Calculations on rhombohedral MgAl2Se4 (R-3m) with r²SCAN+rVV10 with independent particles and HSE06's gap, where absorption reaches 1 per μm (remark: 1.08 eV above the gap) yield a photon energy at which the absorption coefficient reaches 1 μm⁻¹ of 3.17 eV.
Calculations on Na5As2H (P4mm) with r²SCAN yield a heat of formation of -0.48 eV atom⁻¹.